First-principles data

| formula | symmetry | case | functional | remark | principal ¹⁹³Ir hyperfine value (smallest in size) [MHz] | principal ¹⁹³Ir hyperfine value (middle in size) [MHz] | principal ¹⁹³Ir hyperfine value (largest in size) [MHz] |
|---|---|---|---|---|---|---|---|
| zincblende gallium arsenide | F-43m, no. 216 | substitutional Ir on the Ga site, charge +1, spin 1/2, about C3v symmetry, nucleus: Ir with 4 As at 2.38 to 2.40 Å, part of the defect and with the most spin | HSE06 hybrid DFT | transition-metal guests' couplings missed their lab check; sensitive to the k-mesh; much of the isotropic part may be the PAW potential's error; the PAW potential made test molecules' isotropic parts too large; the orbital term is left out, and may be large; the isotropic part lacks core polarization; in a test radical the isotropic part was over 25% off the all-electron value | 12.3 | -56.9 | -56.9 |